First-principles data

At the r2SCAN+rVV10 level, cubic AgCuGaSc (F-43m) shows a mean density of states in a window of roughly ±0.2 eV centred on E_F of 0.330 states/eV per atom and a mean carrier speed at the Fermi energy of 6.398 10⁵ m/s.